trigonal VTaSiC3 in P3m1, uniaxial strain ε = -0.5% along [1-100] by v2-sregTM → DOS near E_F (about ±0.2 eV) 0.467 states/eV per atom
La5As4Sb in Immm by PBEsol → DOS near E_F (about ±0.2 eV) 0.140 states/eV per atom
SiMnSe4 in C2/m, on the lattice of TiMnSe4 by rVV10 → DOS near E_F (about ±0.2 eV) 0.241 states/eV per atom, spin polarization ratio near the Fermi energy -0.94 %, Hill-averaged shear modulus G_H 15.08 GPa, VRH Young's modulus 39.19 GPa, maximum site-projected spin moment 2.864 μB, ν_VRH 0.299
tetragonal Ta2Mo2AgCu3 in P4mm by LDA → DOS near E_F (about ±0.2 eV) 0.823 states/eV per atom
orthorhombic ordered Ti0.25Zr0.75Co in Pmmm by PBEsol → DOS near E_F (about ±0.2 eV) 1.145 states/eV per atom
CdSnBi2 in Pmmn, on the lattice of HgSnBi2 by PBEsol → DOS near E_F (about ±0.2 eV) 0.487 states/eV per atom
rhombohedral Ga2NAs in R3m, biaxially strained by -0.8% in the (0001) plane by PBEsol+SOC → DOS near E_F (about ±0.2 eV) 0.118 states/eV per atom
orthorhombic BaSrAgCuO4 in Pmmm, +2.4% [100]/[001] shear strain by LDA → DOS near E_F (about ±0.2 eV) 0.215 states/eV per atom
monoclinic FeV2TeS5 in Cm, in the unit cell of FeNb2TeS5 by r2SCAN (remark: doubtful) → DOS near E_F (about ±0.2 eV) 0.302 states/eV per atom, spin polarization ratio near the Fermi energy -72.64 %, maximum site-projected spin moment 2.745 μB
orthorhombic ordered NaSi0.75Ge0.25 in Pmm2 by r2SCAN → DOS near E_F (about ±0.2 eV) 0.261 states/eV per atom
cubic Ta3VC4 in Pm-3m by r2SCAN → DOS near E_F (about ±0.2 eV) 0.436 states/eV per atom
orthorhombic RuCrP2 in Pmc2_1 by vdW-DF-C09 → DOS near E_F (about ±0.2 eV) 0.757 states/eV per atom